First-principles data

Crystal & Method & q_ads (Bader) [e] & Adsorption-induced work function shift Δφ for a surface area of 1.16 nm² per adsorbate [eV] & Upper end of the adsorbate's harmonic vibrational spectrum [1/cm] \\
\hline
Sc(CH3)Cl2 adsorbed on Al/Sc-terminated Al3Sc(111) & rev-vdW-DF2 & -0.55 & 0.07 & 2904 \\